First-principles data

RPBE + harmonic transition-state theory on rescaled r²SCAN geometries and vibrations gives Cl diffusing interstitially in V2AlC (vanadium aluminum carbide) (P6_3/mmc) (fast-diffusion direction, parallel to the (001) plane) (remark: not checked against measurements; one saddle of the network is mostly a move of host atoms, with an assumed prefactor; most of the impurity would be trapped at vacancies, so a measured diffusivity would be lower) a log10 of the diffusivity in m²/s (100 °C) of -28.9, a log10 of the diffusivity in m²/s (400 °C) of -18.7, a log10 of the diffusivity in m²/s (800 °C) of -14.0, an activation energy of diffusion (Arrhenius slope at 400 °C) of 1.68 eV and a log10 of the diffusion prefactor D0 in m²/s (400 °C) of -6.1. ωB97M-V/C-PCM//B3LYP-D4 gives the aqueous cleavage of the Ge-H bond of Ge(GeH3)(SiH3)2-H (a cluster model of SiGe) by OH⁻ (3 further explicit waters, etchant at 1 mol/L, direct path with no adduct) (remark: this method missed its lab check; ωB97M-V's barriers for Ge and SiGe are far above those from measured etch rates) a Gibbs energy barrier at 25 °C (largest rise from the reactants or any minimum reached first) of 142.1 kJ/mol and a log10 of the Eyring rate per bond in s⁻¹ (25 °C, 1 mol/L of etchant) of -12.1. transition-state theory on r²SCAN+rVV10 gives the reaction Zr-O + HBr → Zr-Br + H-O of one molecule with one Zr-O bond in non-crystalline Zr2Al2O7 (attack at Zr in 7-fold O coordination, breaking a typical 2.19 Å bond to O, which has 1 Al and 3 Zr nearest neighbors and bond angles of 101°, 105° and 114° with that bond) (remark: not checked against measurements; a learned potential made the glass; other bonds change too; the highest of 2 saddles; the attacked bond doesn't fully break; no tunnelling or back reaction) a log10 of the prefactor in s⁻¹ (including the zero-point term, 25 °C) of 13.5, a log10 of the prefactor in s⁻¹ (including the zero-point term, 400 °C) of 13.3 and a log10 of the prefactor in s⁻¹ (including the zero-point term, 900 °C) of 13.3. r²SCAN+rVV10 gives the etch step *NH + HI(g) → I (on 1 Ga) + *NH-H (HI splitting its H-I bond) on GaN(10-10), with one OH on each top Ga and one H on each top N (0.99 nm² cell) a change in the cell's outward dipole (after the step, with any gaseous product gone, from the surface before the step) of -0.21 e Å. PBEsol ΔSCF on r²SCAN+rVV10 geometries predicts that a Si atom (bonded to 2 H and 2 I, and to N of the surface) of intact adsorbed SiH2I2 on Si(100)-(2×1):H,NH2 with one of each on every dimer and all NH2 along the same edge of the row (surface concentration Γ = 0.85 nm⁻²) (remark: its lab check passed, but had no case like this; at best metastable, as a reacted form is lower) has a core-level Si 2p3/2 binding energy (from the vacuum level of the adsorbate-free surface, calibrated to one measured line) of 105.38 eV and a core-level Si 2p3/2 binding-energy shift (relative to the substrate's own line) of 1.99 eV. LAK on r²SCAN geometries predicts that an O atom (bonded to 3 In and 1 Ga; to 2 In and 1 Ga without the defect; 3.56 Å from the defect) at interstitial H (charge -1; as a hydroxyl; nearest metals Ga at 2.5 Å, In at 2.7 Å, In at 2.8 Å, In at 3.0 Å and In at 3.1 Å) in indium gallium oxide (amorphous, 2 In per 1 Ga) (remark: such values missed their lab check; a learned potential made the glass; it may ionize in a larger cell; metals trap two of the electrons, and in HSE06 such forms are almost never as stable as charge +1; includes a lasting rearrangement of the glass) has a quadrupole coupling C_Q of ¹⁷O of 2.89 MHz. HSE06 on r²SCAN geometries gives an O atom (bonded to 2 Ga and 1 Zn; 3.74 Å from the defect) at an O vacancy holding one H (charge +1; as H on metal; the missing O was bonded to 2 Ga and 1 Zn; nearest metals Ga at 1.8 Å, Zn at 2.0 Å, Ga at 2.8 Å, Ga at 3.5 Å and Ga at 3.6 Å) in gallium zinc oxide (amorphous, 1 Ga per 1 Zn) (remark: such values missed their lab check; a learned potential made the glass) a quadrupole coupling C_Q of ¹⁷O of 5.80 MHz. DFT-PBEsol gives an added oxygen atom in amorphous VN (begun with parallel moments, in one cell, at the highest saddle of the easiest endless path, with nearby atoms V 1.93, V 1.98, V 2.00 Å away) (remark: a learned potential made the glass; no mode is imaginary here, as the unstable one also moves the host) a vibrational frequency of O in the fixed host (lowest of three modes) of 413 cm⁻¹, a vibrational frequency of O in the fixed host (middle of three modes) of 451 cm⁻¹ and a vibrational frequency of O in the fixed host (highest of three modes) of 531 cm⁻¹. DFT (r2SCAN) gives an O atom (bonded to 3 Ga; 2.68 Å from the defect) at interstitial H (charge -1; as H on metal; nearest metals In at 1.7 Å, In at 2.3 Å, Ga at 3.0 Å, In at 3.1 Å and Ga at 3.1 Å) in indium gallium oxide (amorphous, 1 In per 2 Ga) (remark: not checked against measurements; a learned potential made the glass; usually not the lowest form at this charge; without the cell's charged background, about 0.2 eV higher per unit of positive charge; with the core hole its sign may differ) an initial-state O 1s binding-energy shift (relative to its element's mean in the defect-free film) of 0.17 eV and an initial-state O 1s binding-energy shift (relative to the same atom without the defect) of -0.03 eV. DFT (r2SCAN) gives Al on Zr's site next to interstitial H in HfZrO4 (Pc) (net spin 1 μB at charge -1 and 0 μB at charge -2, in a metastable form at charge -1) (remark: one charge is never the lowest (negative U); from an extrapolated curve; such barriers missed their lab check, and real ones can be far lower) a classical capture barrier from the configuration-coordinate curves (electron capture at charge -1) of 0.02 eV. DFT (r2SCAN) gives an ordered alloy with Zr on 1 of 16 Ru sites in Ru (ruthenium) (P6_3/mmc) (charge-neutral Ru15Zr cell with P-6m2 symmetry) a mean lattice constant a (of the host's cell) of 2.726 Å and a mean lattice constant c (of the host's cell) of 4.325 Å. PBEsol (partly with r²SCAN force constants) + T-matrix and Boltzmann transport predicts that the point defect Re_In in ZnInGaO4 (indium gallium zinc oxide) (R3m) (ordered structure, charge state +1, 3 unpaired electrons, free-carrier scattering neglected, defect concentration 1 × 10²⁰ cm⁻³) (remark: the same calculation in r2SCAN missed its lab check on dopants that give free carriers; the defect's scattering is probably a little low; leaves out scattering by the defect's spin or reorientation; the real, disordered material conducts heat much less well) has a mean phonon-defect scattering rate from the force-constant change alone (0.5 THz) of 0.0043 ns⁻¹, a mean phonon-defect scattering rate from the force-constant change alone (1 THz) of 0.067 ns⁻¹, a mean phonon-defect scattering rate from the force-constant change alone (1.5 THz) of 0.41 ns⁻¹, a mean phonon-defect scattering rate from the force-constant change alone (2 THz) of 2.4 ns⁻¹, a mean phonon-defect scattering rate from the force-constant change alone (3 THz) of 26 ns⁻¹ and a mean phonon-defect scattering rate from the force-constant change alone (4 THz) of 32 ns⁻¹. HSE06 on r²SCAN+rVV10 geometries predicts that wurtzite GaN with Ca on 8.33% of the cation sites and Si on 8.33% of the cation sites ((0001) film at 0% biaxial strain, one quasi-random Ga40Ca4Si4N48 cell, uniform polarization reversal through the layered hexagonal structure) (remark: not checked against measurements) has a switching barrier of 553.9 meV per formula unit. optB86b-vdW gives a PtSSe (S-Pt-Se from the bottom) on ZrS2 bilayer midway between AbC AcB and AbC BaC stacking (stacking notation starts at the bottom, capitals mark anions, common in-plane lattice imposed on the layers) (remark: not checked against measurements; sensitive to the choice of valence shells) an energy relative to AbC AcB stacking of 19.63 meV per unit cell and an interlayer spacing between the facing atomic planes of 3.015 Å. r²SCAN on HSE06 geometries predicts that the point defect Mg_Hf in ferroelectric orthorhombic hafnium oxide (charge -1, spin 1/2, about C1 symmetry, nucleus: O with 3 Hf at 2.02 to 2.21 Å, 2.6 Å from the atom with the most spin) (remark: this charge is never the stable one; the electron may be partly the host's own) has a quadrupole coupling eQVzz/h of ¹⁷O of 1.88 MHz and a net spin on the atom (in its Voronoi cell) of 0.085 electrons. r²SCAN+rVV10 predicts that the band of the bend of OH bonded to Si (2 modes per cell) at the reacting site before the step O-HfI3* + NH3 → O-HfI2(NH2)* + HI (earlier: HfI4 binds at O-H and loses I as HI) on SiO2(101) (α-cristobalite, 4.9 single silanols/nm²) (1.6 nm² per periodic cell) has a share of the named motion in the band of 72 %.